crystal  symmetry  method  result
C9H16N2O3  P-1  r2SCAN+rVV10 shifted to the HSE06 gap  index of refraction at 31° to the a-axis for a wavelength of 589 nm 1.53; refractive index for 589 nm light polarised at an angle of 52° to the b-axis 1.64; refractive index n for 589 nm light polarised at 22° to the c axis 1.70
Sr₃MgSb₂O₉  P3̄m1  r2SCAN shifted to the HSE06 gap  n_⊥c (λ = 589 nm) 1.91; refractive index n_c at 589 nm 1.92
TlSn₂VCl₈  P1̄  r2SCAN+U+rVV10 shifted to the HSE06 gap  index of refraction at 40° to the a-axis for a wavelength of 589 nm 2.04; refractive index n for 589 nm light polarised at 34° to the c axis 2.12; refractive index for 589 nm light polarised at an angle of 42° to the b-axis 2.17
RbPbNbO₄  P2₁/m  r2SCAN shifted to the HSE06 gap  index of refraction at 589 nm almost perpendicular to the ab-plane 1.82; refractive index n_b at 589 nm 1.88; index of refraction at 10° to the a-axis for a wavelength of 589 nm 1.90
C₁₃H₁₀N₂O₄  P2₁  r2SCAN+rVV10 shifted to the HSE06 gap  refractive index n for 589 nm light polarised at 21° to the c axis 1.80; refractive index n_b at 589 nm 1.85; index of refraction at 23° to the a-axis for a wavelength of 589 nm 1.93
EuLuAgTe₃  Cmcm  r2SCAN+rVV10 shifted to the HSE06 gap  refractive index along the a axis at 589 nm 3.01; refractive index n_b at 589 nm 3.10; refractive index n_c at 589 nm 3.06
Bi₂SnS₄  Pnma  r2SCAN+rVV10 shifted to the HSE06 gap  refractive index along the a axis at 589 nm 4.84; refractive index n_b at 589 nm 5.20; refractive index n_c at 589 nm 4.86
MnIn2F4  I4/mmm  r2SCAN+U shifted to the HSE06 gap  n_⊥c (λ = 589 nm) 2.10; refractive index n_c at 589 nm 2.09
Hf₃O₃N₂  Cm  r2SCAN shifted to the HSE06 gap  index of refraction at 6° to the a-axis for a wavelength of 589 nm 2.17; index of refraction at 589 nm almost perpendicular to the ab-plane 2.24; refractive index n_b at 589 nm 2.34
BaFeO₄ (barium ferrate(VI))  Pnma  r2SCAN+U shifted to the HSE06 gap  refractive index along the a axis at 589 nm 2.28; refractive index n_b at 589 nm 2.19; refractive index n_c at 589 nm 2.20
Sc2OBr2  C2/m  r2SCAN+rVV10 shifted to the HSE06 gap  refractive index n_c at 589 nm 2.08; RI (589 nm, ⊥ bc plane) 2.33; refractive index n_b at 589 nm 3.28
DyCo(CN)₆ (dysprosium hexacyanocobaltate(III))  P6₃/mmc  r2SCAN shifted to the HSE06 gap  n_⊥c (λ = 589 nm) 1.57; refractive index n_c at 589 nm 1.60
PbBeGeO₄  Cm  r2SCAN shifted to the HSE06 gap with spin–orbit coupling  refractive index along the a axis at 589 nm 1.96; refractive index at 589 nm normal to the ab plane 1.99; refractive index n_b at 589 nm 2.01
BSeF  C2/m  r2SCAN+rVV10 shifted to the HSE06 gap  refractive index n for 589 nm light polarised at 44° to the c axis 1.90; index of refraction at 43° to the a-axis for a wavelength of 589 nm 2.07; refractive index n_b at 589 nm 2.37
TlNb₂PS₁₀  Pc  r2SCAN+rVV10 shifted to the HSE06 gap  refractive index at 589 nm for light polarized almost perpendicular to the bc plane 2.70; refractive index n_b at 589 nm 2.74; refractive index n for 589 nm light polarised at 3° to the c axis 2.99
Pb₃Bi₂O₈  C2/m  r2SCAN shifted to the HSE06 gap  refractive index n_b at 589 nm 2.40; index of refraction at 53° to the a-axis for a wavelength of 589 nm 2.48; refractive index n for 589 nm light polarised at 29° to the c axis 2.65